Computed values

When the entrance-channel complex of the gas-phase RhCl3 + HI → RhHCl3I oxidative addition (singlet) is calculated with ωB97X-D3(BJ), the total Hirshfeld charge on the first reactant's atoms is -0.25 e. We ran ωB97X-D3(BJ) on the reactant complex of the gas-phase oxidative addition MoCp(CO)(NO) + NH3 → MoH(NH2)Cp(CO)(NO) (singlet) and found that its total Hirshfeld charge on the first reactant's atoms is -0.24 e. When the product complex for the gas-phase ligand-exchange reaction RhCl3 + Al(CH3)3 → Rh(CH3)Cl2 + Al(CH3)2Cl (singlet) is calculated with ωB97X-D3(BJ), the total Hirshfeld charge on the first reactant's atoms is -0.22 e. We ran ωB97X-D3(BJ) on the reactant complex of the gas-phase oxidative addition Rh(acac) + HCl → RhH(acac)Cl (triplet; acac: acetylacetonate) and found that its total Hirshfeld charge on the first reactant's atoms is -0.11 e and its net spin population on the first reactant's atoms is 1.98. When the reactant complex of the gas-phase reaction MoF6 + cyclo[NHSiH2NHSiH2] → Mo(cyclo[NSiH2NHSiH2])F5 + HF (singlet; second reactant: a molecular model of a silazane ring of two Si; surface modeled: silicon nitride) is calculated with ωB97X-D3(BJ), the total Hirshfeld charge on the first reactant's atoms is -0.20 e. When an intermediate species in the vapor-phase ligand exchange of MoF5 with AlCl3 producing MoClF4 and AlCl2F (doublet, with both the old and the new bonds) is calculated with ωB97X-V, the total Hirshfeld charge on the first reactant's atoms is 0.06 e and the net spin population on the first reactant's atoms is 0.97. When the entrance-channel complex of the gas-phase Ni(PF3)3 + HI → NiHI(PF3)3 oxidative addition (singlet) is calculated with ωB97X-V, the total Hirshfeld charge on the first reactant's atoms is -0.23 e. We ran ωB97X-V on an intermediate of the gas-phase oxidative addition Ni(CO)3 + H2 → NiH2(CO)3 (singlet, with both the old and the new bonds) and found that its total Hirshfeld charge on the first reactant's atoms is -0.06 e. When the product complex for the gas-phase ligand-exchange reaction MoOCl4 + Zn(C2H5)2 → MoO(C2H5)Cl3 + Zn(C2H5)Cl (singlet) is calculated with ωB97X-V, the total Hirshfeld charge on the first reactant's atoms is -0.25 e. We ran ωB97X-D3(BJ) on the product complex for the gas-phase ligand-exchange reaction RhCl3 + Al(C2H5)3 → Rh(C2H5)Cl2 + Al(C2H5)2Cl (singlet) and found that its total Hirshfeld charge on the first reactant's atoms is -0.26 e. When the reactant complex of the gas-phase oxidative addition Ru(PhEt) + CH3CH2I → Ru(C2H5)(PhEt)I (triplet; PhEt: ethylbenzene) is calculated with ωB97X-D3(BJ), the total Hirshfeld charge on the first reactant's atoms is -0.12 e and the net spin population on the first reactant's atoms is 1.84. When the reactant complex of the gas-phase oxidative addition Ru(cymene) + HI → RuH(cymene)I (triplet; cymene: p-cymene) is calculated with ωB97X-D3(BJ), the total Hirshfeld charge on the first reactant's atoms is -0.11 e and the net spin population on the first reactant's atoms is 1.88. When the reactant complex of the gas-phase oxidative addition Ru(PhEt) + HI → RuH(PhEt)I (triplet; PhEt: ethylbenzene) is calculated with ωB97X-D3(BJ), the total Hirshfeld charge on the first reactant's atoms is -0.11 e and the net spin population on the first reactant's atoms is 1.88. When the reactant complex of the gas-phase reaction HfCpCl3 + cyclo[NHSiH2NHSiH2] → Hf(NHSiH2NHSiH2(cyclo[CHCHCHCHCH]))Cl3 (singlet; second reactant: a molecular model of a silazane ring of two Si; surface modeled: silicon nitride) is calculated with ωB97X-D3(BJ), the total Hirshfeld charge on the first reactant's atoms is -0.14 e. When the encounter complex in the gas-phase protolytic reaction of RhCl3 with CH3OH yielding Rh(CH3O)Cl2 and HCl (singlet) is calculated with ωB97X-D3(BJ), the total Hirshfeld charge on the first reactant's atoms is -0.18 e. We ran ωB97X-D3(BJ) on the product complex for the gas-phase abstraction reaction RhCl3 + H → RhCl2 + HCl (doublet) and found that its total Hirshfeld charge on the first reactant's atoms is -0.13 e and its net spin population on the first reactant's atoms is 1.00. When the reactant complex of the gas-phase protolysis Ni(tmeda)Cl2 + N2H4 → Ni(NH2NH)(tmeda)Cl + HCl (triplet; tmeda: tetramethylethylenediamine) is calculated with ωB97X-V, the total Hirshfeld charge on the first reactant's atoms is -0.16 e and the net spin population on the first reactant's atoms is 1.93. We ran ωB97X-D3(BJ) on the product complex of the gas-phase ligand exchange RhCl3 + AlH3 → RhHCl2 + AlH2Cl (singlet) and found that its total Hirshfeld charge on the first reactant's atoms is -0.23 e.